compound  space group  method  result
MnN2Se2  C2/m  r2SCAN+rVV10  log moment slope with log volume 0.24; hydrostatic bulk modulus 12.3 GPa
V4Mo3Pt  P4/mmm  DFT (r2SCAN)  nearest neighbours (V–Mo) 2.62 Å; nearest neighbours (V–Pt) 2.67 Å
Ru2P  Pnma  DFT (r2SCAN)  interband ε2 (3 eV) 16; interband ε2 (5 eV) 11
Au6In3Al  P21/m  DFT (r2SCAN)  formation energy -0.22 eV per atom
Rh5Pt4Ga4  I4/m  DFT (r2SCAN)  volume 14.3 Å³ per atom
Zn2Ga2O5  R3m  DFT (r2SCAN)  mean Bader charge (Zn) 1.30 e; mean Bader charge (Ga) 1.97 e; mean Bader charge (O) -1.31 e
La2AlGe6  C2/m  DFT (r2SCAN)  mean Bader basin volume (La) 22.6 Å³; mean Bader basin volume (Al) 9.5 Å³; mean Bader basin volume (Ge) 23.9 Å³
Nb4AuIn  Cmmm  DFT (r2SCAN)  plasma frequency 4.96 eV; rms Fermi velocity 5.47 ×10⁵ m/s; resistivity times mean free path 12.3 ×10⁻¹⁶ Ω m²; lowest plasma frequency 3.78 eV; highest plasma frequency 5.65 eV; resistivity times mean free path along best axis 9.60 ×10⁻¹⁶ Ω m²